DFT results

| Compound | Case | Theory | Remark | Theoretical gap of the thin slab with its surface states (before the step) [eV] | Theoretical gap of the thin slab with its surface states (after the step, with any gaseous product gone) [eV] |
|---|---|---|---|---|---|
| (2×1) Si(100) with one hydrogen atom chemisorbed on each atom of the surface dimers | etch step (*Si)2(*SiH)SiH + H2O2(g) → (*Si)(*SiH)SiH(OH) + *Si(OH) (H2O2 breaking the Si-Si back bond; biaxially strained by -2%), 1.14 nm² surface cell | r2SCAN+rVV10 | its k-points omit Γ, so the gap may be too wide | 1.65 | 1.66 |